Cd3Mg3S5Se (space group Cm) | GGA-PBEsol | mean Mg-site bond distance (CN = 4) 2.480 angstrom
MgSnO3 (space group C2/m) | GGA-PBE | mean Mg-site bond distance (CN = 4) 1.985 angstrom
CdMg₃O₄ (space group Cm, no. 8) | GGA-PBEsol | mean Mg-site bond distance (CN = 4) 1.989 angstrom